Calculated properties

We ran transition-state theory on r2SCAN+rVV10 (no better than guessing on published processes) on the initial uptake of (2,4-dimethylpentadienyl)(ethylcyclopentadienyl)ruthenium after the inhibitor trimethoxy(propyl)silane (100 Pa; a full layer wherever it stays) on uncovered TiN(100) vs. amorphous Si$_{3}$N$_{4}$ functionalized with NH$_{2}$ at 4.3/nm² and NH at 4.3/nm² (precursor partial pressure 10 Pa) (remark: this method missed its lab check on sticking probabilities; first steps on ideal surfaces, not a film's selectivity; one patch of a glass that a learned potential made; the limits are for a further step that takes 1 s or no time; the slab has a lower form; this approach missed its lab check on selectivity) and found that its lower limit of log10 of the uptake rate on TiN(100) over that on Si3N4 (150 °C) is -26.5, its lower limit of log10 of the uptake rate on TiN(100) over that on Si3N4 (250 °C) is 7.8, its lower limit of log10 of the uptake rate on TiN(100) over that on Si3N4 (350 °C) is 3.8, its upper limit of log10 of the uptake rate on TiN(100) over that on Si3N4 (150 °C) is -18.8, its upper limit of log10 of the uptake rate on TiN(100) over that on Si3N4 (250 °C) is 10.3 and its upper limit of log10 of the uptake rate on TiN(100) over that on Si3N4 (350 °C) is 7.6.